| Compound | Space group | Case | Functional | Result |
|---|---|---|---|---|
| Al2 La3 Mn1 O9 | P4/mmm | - | DFT (PBE) | max. atomic spin moment ms 3.390 Bohr magnetons |
| Fe2 Ga1 In1 O6 | P-3m1 | (10-10)-plane biaxial strain: +1.5%, cell clamped out of plane | DFT (PBE) | max. atomic spin moment ms 3.643 Bohr magnetons; ΔE vs. the undeformed cell 4.710 meV atom⁻¹; ⟨σ∥⟩ (tension positive) 4.464 GPa |
| H12 N6 Ni1 O4 | C2/m | uniaxial strain ∥ [010]: +3.6% | HSE03 | max. atomic spin moment ms 1.634 Bohr magnetons |
| Cd3 Cr2 O7 | Cmcm | - | r2SCAN meta-GGA | max. atomic spin moment ms 2.080 Bohr magnetons |